First-principles data

With Boltzmann equation in PET-MAD, on a structure that the potential relaxed and DFT didn't, we obtain for AlRhSe3 [Pnma] (temperature: 300) a directionally averaged lattice contribution to the thermal conductivity at 300 K (MLFF + BTE) of 10.81 W/(m·K), a largest principal value of the lattice thermal conductivity tensor at 300 K (machine learning interatomic potential, phonon BTE) of 22.65 W/(m·K), a MLIP-BTE phonon thermal conductivity at 300 K, minimised over all directions of 4.80 W/(m·K), a ratio of largest to smallest principal lattice thermal conductivity at 300 K from the phonon Boltzmann equation with a machine-learnt potential of 4.72, an isotropic average of κl at 300 K in the absence of isotopic disorder (MLFF-based Boltzmann transport calculation) of 11.35 W/(m·K) and a mean relative phonon linewidth at 300 K (BTE, machine-learning potential) of 0.50 %. Calculations on chalcopyrite BeSnP2 (temperature: 300) with Boltzmann equation in PET-MAD, on a structure that the potential relaxed and DFT didn't yield a directionally averaged lattice contribution to the thermal conductivity at 300 K (MLFF + BTE) of 32.82 W/(m·K), a largest principal value of the lattice thermal conductivity tensor at 300 K (machine learning interatomic potential, phonon BTE) of 33.88 W/(m·K), a MLIP-BTE phonon thermal conductivity at 300 K, minimised over all directions of 30.70 W/(m·K), a ratio of largest to smallest principal lattice thermal conductivity at 300 K from the phonon Boltzmann equation with a machine-learnt potential of 1.10, an isotropic average of κl at 300 K in the absence of isotopic disorder (MLFF-based Boltzmann transport calculation) of 38.12 W/(m·K) and a mean relative phonon linewidth at 300 K (BTE, machine-learning potential) of 0.31 %. With Boltzmann equation in PET-MAD, on a structure that the potential relaxed and DFT didn't, we obtain for Si2B2O7 [Pmn21] (temperature: 300) a directionally averaged lattice contribution to the thermal conductivity at 300 K (MLFF + BTE) of 18.40 W/(m·K), a largest principal value of the lattice thermal conductivity tensor at 300 K (machine learning interatomic potential, phonon BTE) of 20.81 W/(m·K), a MLIP-BTE phonon thermal conductivity at 300 K, minimised over all directions of 14.56 W/(m·K), a ratio of largest to smallest principal lattice thermal conductivity at 300 K from the phonon Boltzmann equation with a machine-learnt potential of 1.43, an isotropic average of κl at 300 K in the absence of isotopic disorder (MLFF-based Boltzmann transport calculation) of 18.52 W/(m·K) and a mean relative phonon linewidth at 300 K (BTE, machine-learning potential) of 0.85 %. Calculations on Hf2TaO2N3 [Cmcm] (temperature: 300, grain: 20) with Boltzmann equation in PET-MAD, on a structure that the potential relaxed and DFT didn't yield a directionally averaged lattice contribution to the thermal conductivity at 300 K (MLFF + BTE) of 10.45 W/(m·K), a largest principal value of the lattice thermal conductivity tensor at 300 K (machine learning interatomic potential, phonon BTE) of 13.64 W/(m·K), a MLIP-BTE phonon thermal conductivity at 300 K, minimised over all directions of 7.31 W/(m·K), a ratio of largest to smallest principal lattice thermal conductivity at 300 K from the phonon Boltzmann equation with a machine-learnt potential of 1.87, an isotropic average of κl at 300 K in the absence of isotopic disorder (MLFF-based Boltzmann transport calculation) of 10.48 W/(m·K) and a mean relative phonon linewidth at 300 K (BTE, machine-learning potential) of 1.90 %.